First-principles data

With r²SCAN+D4, we obtain for AsSe$_2$ (space group C2, no. 5) a bulk modulus of 17 GPa. Calculations on a film of bcc Ta(110) on cubic ScAuSn(110) with r²SCAN+rVV10 yield a shortest distance across of 2.79 Å and an interface dipole of 0.764 eV.